DFT results

Formula & Symmetry & Theory & Electric field gradient V$_{zz}$ at Mn [×10²¹ V/m²] & Asymmetry parameter η of the Mn EFG tensor & Magnitude of the Mn quadrupole coupling constant [MHz] & max. NQR freq. (Mn) [MHz] & Electric field gradient V$_{zz}$ at Mo [×10²¹ V/m²] & Asymmetry parameter η of the Mo EFG tensor \\
\hline
Ba$_3$MnMo$_2$O$_9$ & C2 & r2SCAN+U & 0.97 & 0.56 & 7.72 & 2.20 & -4.50 & 0.57 \\